First-principles data

rhombohedral TaTi3C2N2 [#166] was studied in r²SCAN, where its N 2p electron count per atom (filled states) equals 4.2 and its normalized first moment of the occupied N 2p projected density of states about E_F equals -5.28 eV.
orthorhombic Mg-Rh-Sn compound Mg7Rh2Sn2 [#71] was studied in r²SCAN, where its Rh 4d electron count per atom (filled states) equals 8.9, its normalized first moment of the occupied Rh 4d projected density of states about E_F equals -2.29 eV, its Sn 5s electron count per atom (filled states) equals 1.7, its normalized first moment of the occupied Sn 5s projected density of states about E_F equals -7.65 eV, its Sn 5p electron count per atom (filled states) equals 3.7 and its normalized first moment of the occupied Sn 5p projected density of states about E_F equals -2.91 eV.
cubic titanium cobalt ruthenium silicide (TiCoRuSi) [#216] was studied in r²SCAN, where its Si 3p electron count per atom (filled states) equals 3.0 and its normalized first moment of the occupied Si 3p projected density of states about E_F equals -4.74 eV.
orthorhombic Y-Rh-Ag-Au compound YRhAgAu [#47] was studied in r²SCAN, where its Au 5d electron count per atom (filled states) equals 9.6 and its normalized first moment of the occupied Au 5d projected density of states about E_F equals -5.28 eV.
Within r2SCAN+U, CdCoFeF6 [P42nm] is found to have a F 2p electron count per atom (filled states) of 5.8 and a fluorine 2p band centre (filled states only, valence band top at zero) of -5.18 eV.
Within r2SCAN+U, orthorhombic lead zinc nickel oxide (PbZnNiO4) [#74] is found to have a Pb 6s electron count per atom (filled states) of 0.9, a lead 6s band centre (filled states only, valence band top at zero) of -7.64 eV, a Pb 6p electron count per atom (filled states) of 0.9, a lead 6p band centre (filled states only, valence band top at zero) of -4.31 eV, a Zn 3d electron count per atom (filled states) of 9.9 and a zinc 3d band centre (filled states only, valence band top at zero) of -4.96 eV.
Within r2SCAN+rVV10, trigonal sulfur [#152] is found to have a S 3p electron count per atom (filled states) of 4.1 and a sulfur 3p band centre (filled states only, valence band top at zero) of -3.65 eV.
Within r²SCAN, tetragonal thorium rhodium boride (ThRh4B4) [#137] is found to have a Th 6d electron count per atom (filled states) of 2.5, a normalized first moment of the occupied Th 6d projected density of states about E_F of -3.81 eV, a Th 5f electron count per atom (filled states) of 0.6, a normalized first moment of the occupied Th 5f projected density of states about E_F of -2.75 eV, a Rh 4d electron count per atom (filled states) of 8.1 and a normalized first moment of the occupied Rh 4d projected density of states about E_F of -3.53 eV.
Fr3PuF7 [Cm] was studied in r2SCAN+U, where its Pu 6d electron count per atom (filled states) equals 1.2, its plutonium 6d band centre (filled states only, valence band top at zero) equals -3.36 eV, its Pu 5f electron count per atom (filled states) equals 4.6, its plutonium 5f band centre (filled states only, valence band top at zero) equals -1.06 eV, its F 2p electron count per atom (filled states) equals 5.6 and its fluorine 2p band centre (filled states only, valence band top at zero) equals -2.42 eV.
Within r²SCAN, Y6Fe2Cu [Immm] is found to have an Y 4d electron count per atom (filled states) of 2.1, a normalized first moment of the occupied Y 4d projected density of states about E_F of -1.32 eV, a Fe 3d electron count per atom (filled states) of 6.8, a normalized first moment of the occupied Fe 3d projected density of states about E_F of -2.21 eV, a Cu 3d electron count per atom (filled states) of 9.7 and a normalized first moment of the occupied Cu 3d projected density of states about E_F of -2.86 eV.
Within r2SCAN+rVV10, monoclinic C2H8NCl [#11] is found to have a Cl 3p electron count per atom (filled states) of 5.7 and a chlorine 3p band centre (filled states only, valence band top at zero) of -0.41 eV.
Within r²SCAN, rhombohedral Mg-In-Ga compound MgIn8Ga6 [#148] is found to have an In 5s electron count per atom (filled states) of 1.1, a normalized first moment of the occupied In 5s projected density of states about E_F of -5.09 eV, an In 5p electron count per atom (filled states) of 1.7, a normalized first moment of the occupied In 5p projected density of states about E_F of -3.66 eV, a Ga 4s electron count per atom (filled states) of 1.3 and a normalized first moment of the occupied Ga 4s projected density of states about E_F of -5.82 eV.
Within r²SCAN, monoclinic calcium hafnium oxide (Ca2Hf3O8) [#12] is found to have a Hf 5d electron count per atom (filled states) of 1.7, a hafnium 5d band centre (filled states only, valence band top at zero) of -2.69 eV, an O 2p electron count per atom (filled states) of 5.0 and an oxygen 2p band centre (filled states only, valence band top at zero) of -1.69 eV.
Within r2SCAN+rVV10, orthorhombic strontium silver arsenide (Sr2AgAs) [#38] is found to have an Ag 4d electron count per atom (filled states) of 9.9, a normalized first moment of the occupied Ag 4d projected density of states about E_F of -4.79 eV, an As 4s electron count per atom (filled states) of 1.8, a normalized first moment of the occupied As 4s projected density of states about E_F of -10.04 eV, an As 4p electron count per atom (filled states) of 4.8 and a normalized first moment of the occupied As 4p projected density of states about E_F of -1.73 eV.
tetragonal Ba-Pd-In-Sn compound Ba2Pd3In4Sn [#115] was studied in r²SCAN, where its In 5p electron count per atom (filled states) equals 2.2, its normalized first moment of the occupied In 5p projected density of states about E_F equals -2.51 eV, its Sn 5s electron count per atom (filled states) equals 1.3, its normalized first moment of the occupied Sn 5s projected density of states about E_F equals -7.55 eV, its Sn 5p electron count per atom (filled states) equals 2.9 and its normalized first moment of the occupied Sn 5p projected density of states about E_F equals -3.01 eV.
Within r2SCAN+rVV10, monoclinic C17H12FNO3 [#4] is found to have a C 2p electron count per atom (filled states) of 2.7, a carbon 2p band centre (filled states only, valence band top at zero) of -5.09 eV, a H 1s electron count per atom (filled states) of 0.7, a hydrogen 1s band centre (filled states only, valence band top at zero) of -5.92 eV, an O 2p electron count per atom (filled states) of 4.3 and an oxygen 2p band centre (filled states only, valence band top at zero) of -4.95 eV.
Within r²SCAN, SrPd3AuIn [P-6m2] is found to have a Pd 4d electron count per atom (filled states) of 9.4, a normalized first moment of the occupied Pd 4d projected density of states about E_F of -2.61 eV, an Au 5d electron count per atom (filled states) of 9.7, a normalized first moment of the occupied Au 5d projected density of states about E_F of -4.55 eV, an In 5s electron count per atom (filled states) of 1.3 and a normalized first moment of the occupied In 5s projected density of states about E_F of -5.95 eV.
Within r²SCAN, orthorhombic Sc-Rh-Pd-Al compound Sc2RhPdAl4 [#38] is found to have a Sc 3d electron count per atom (filled states) of 1.8, a normalized first moment of the occupied Sc 3d projected density of states about E_F of -1.94 eV, a Rh 4d electron count per atom (filled states) of 8.5, a normalized first moment of the occupied Rh 4d projected density of states about E_F of -2.90 eV, a Pd 4d electron count per atom (filled states) of 9.3 and a normalized first moment of the occupied Pd 4d projected density of states about E_F of -4.16 eV.
Within r²SCAN, orthorhombic Y-Cr-Fe compound YCr2Fe10 [#71] is found to have an Y 4d electron count per atom (filled states) of 2.4, a normalized first moment of the occupied Y 4d projected density of states about E_F of -2.33 eV, a Cr 3d electron count per atom (filled states) of 5.1, a normalized first moment of the occupied Cr 3d projected density of states about E_F of -2.02 eV, a Fe 3d electron count per atom (filled states) of 6.7 and a normalized first moment of the occupied Fe 3d projected density of states about E_F of -2.48 eV.
Within r2SCAN+U, trigonal silver iron fluoride (Ag2FeF8) [#164] is found to have an Ag 4d electron count per atom (filled states) of 9.3, a normalized first moment of the occupied Ag 4d projected density of states about E_F of -2.44 eV, a Fe 3d electron count per atom (filled states) of 5.5, a normalized first moment of the occupied Fe 3d projected density of states about E_F of -5.96 eV, a F 2p electron count per atom (filled states) of 5.6 and a normalized first moment of the occupied F 2p projected density of states about E_F of -2.98 eV.
monoclinic hafnium cobalt iridium antimonide (Hf2CoIrSb2) [#6] was studied in r²SCAN, where its Hf 5d electron count per atom (filled states) equals 3.1, its hafnium 5d band centre (filled states only, valence band top at zero) equals -2.41 eV, its Co 3d electron count per atom (filled states) equals 8.1, its cobalt 3d band centre (filled states only, valence band top at zero) equals -1.42 eV, its Ir 5d electron count per atom (filled states) equals 8.1 and its iridium 5d band centre (filled states only, valence band top at zero) equals -3.03 eV.
Within r²SCAN, orthorhombic copper gallium silicide (Cu14GaSi) [#38] is found to have a Cu 3d electron count per atom (filled states) of 9.8, a normalized first moment of the occupied Cu 3d projected density of states about E_F of -3.18 eV, a Ga 4s electron count per atom (filled states) of 1.3, a normalized first moment of the occupied Ga 4s projected density of states about E_F of -7.54 eV, a Ga 4p electron count per atom (filled states) of 2.8 and a normalized first moment of the occupied Ga 4p projected density of states about E_F of -4.71 eV.
monoclinic CoAgTeO6 [#9] was studied in r2SCAN+U, where its Te 5p electron count per atom (filled states) equals 1.2, its tellurium 5p band centre (filled states only, valence band top at zero) equals -5.83 eV, its O 2p electron count per atom (filled states) equals 4.9 and its oxygen 2p band centre (filled states only, valence band top at zero) equals -3.24 eV.
orthorhombic Y-Zn-Al compound YZnAl4 [#63] was studied in r²SCAN, where its Y 4d electron count per atom (filled states) equals 2.4, its normalized first moment of the occupied Y 4d projected density of states about E_F equals -2.53 eV, its Zn 3d electron count per atom (filled states) equals 9.9, its normalized first moment of the occupied Zn 3d projected density of states about E_F equals -8.46 eV, its Al 3p electron count per atom (filled states) equals 2.3 and its normalized first moment of the occupied Al 3p projected density of states about E_F equals -3.86 eV.